orthorhombic MnGaAl in #38 by r²SCAN → formation energy -0.17 eV per atom
monoclinic InAl7N8 in #8 by HSE06 → formation energy -1.27 eV per atom
orthorhombic ScZr4N5 in #71 by r²SCAN → formation energy -2.00 eV per atom
cubic Hf4CoAg in #216 by r²SCAN → formation energy -0.12 eV per atom
orthorhombic BiSc3Te2 in #63 by GGA-PBEsol → formation energy -1.08 eV per atom
rhombohedral CaHfSb2 in #166 by r²SCAN → formation energy -0.91 eV per atom
rhombohedral Ag2TiTeO6 in #146 by r²SCAN → formation energy -1.48 eV per atom
monoclinic AgAuTeS3 in #11 by r2SCANh → formation energy -0.08 eV per atom
monoclinic Sc3InS6 in #15 by r2SCAN+rVV10 → formation energy -1.83 eV per atom
tetragonal Cu2HgSiTe4 in #121 by HSE06+D3 → formation energy -0.16 eV per atom
tetragonal Sr4CaPd2Sb in #140, spin-restricted by r²SCAN → formation energy -0.72 eV per atom
tetragonal Tl2CdSnTe4 in #121 by HSE06+D3 → formation energy -0.36 eV per atom